formula, symmetry, system, functional, remark, surface energy [J m⁻²]
CdPo, F-43m, (110) surface, r²SCAN+rVV10, -, 0.31
Al₂Ag₁₀Ca, Fmmm, (110)-oriented surface, r²SCAN, -, 1.00
epsilon-Fe₃Ge, -, (213̄0)-oriented surface, r²SCAN, -, 1.70
GaHf₄Si, P4/mcc, (211)-oriented surface, r²SCAN, -, 2.10
LiMgIn, P3m1, (01-11) surface, r²SCAN, -, 0.53
CdI2-type FeCl₂, -, (112̄1)-oriented surface, r²SCAN+rVV10, -, 0.33
sodalite-type Al₆Sr₄O₁₂Se, -, (111)-oriented surface, r²SCAN+rVV10, may be polar, 1.47
SnAgCu₄, F4̄3m, (211)-oriented surface, r²SCAN, -, 1.25
CsSbSe2, P21/c, (111) surface, r²SCAN+rVV10, -, 0.28
AlBeNa₃Si₂O₈, P2₁2₁2, (011)-oriented surface, r²SCAN, -, 1.11
Ru₃Ge₇, Im3̄m, (111)-oriented surface, r²SCAN, -, 1.14
In₃MgY₅, P6₃/mcm, (101̄1)-oriented surface, r²SCAN, -, 1.07